Simulation summary

DFT-PBE gives CoNi2Si6 in P-3m1, trigonal a density of 4.854 g/cm³, a mean distance to the nearest neighbour of 2.314 Å, a lattice constant a of 3.820 Å, a lattice constant c of 9.333 Å and a mean distance from the Co site to its 8 nearest neighbours of 2.314 Å.